Calculated properties

Compound; Space group; Method; Remark; k (193 nm)
Ga1 N1; -; mBJ; doubtful; 0.406
Na3TeF; Pm-3m; MS-PBEl; doubtful; 1.627
Nb1 O8 Sr3 Ta1; No. 160; HSE06; doubtful: two programs disagree under PBEsol; 0.035